| Crystal | System | Theory | Remark | log10(rate on oxidised Ru / rate on SiO2) at 250 °C |
|---|---|---|---|---|
| disordered RuO2 layer on Ru(0001), with 3.8 OH per nm² (a model of ruthenium's native oxide) versus amorphous SiO2 with 4.1 OH per nm² | initial uptake of MoCl5 after the inhibitor bis(dimethylamino)dimethylsilane (100 Pa; a layer with a one-molecule gap in each cell wherever it stays), precursor at 10 Pa | transition-state theory on rev-vdW-DF2//r²SCAN+rVV10 (no better than guessing on published processes) | this method missed its lab check on sticking probabilities; first steps on ideal surfaces, not a film's selectivity; one patch of a glass that a learned potential made; the slab has a lower form; this approach missed its lab check on selectivity; uptake on oxidised Ru is rough | 6.9 |